Simulation summary

1. diamond-cubic Ge [Fd-3m], Gd on Ge's site: HSE06 hybrid DFT Gd–Ge nearest-neighbour bond length for charge +1 2.73 angstrom, off-center distance of the Gd dopant, charge state +1 1.19 angstrom, Gd–Ge nearest-neighbour bond length for charge 0 2.75 angstrom, off-center distance of the Gd dopant, charge state 0 1.13 angstrom, Gd–Ge nearest-neighbour bond length for charge -1 2.79 angstrom, off-center distance of the Gd dopant, charge state -1 1.16 angstrom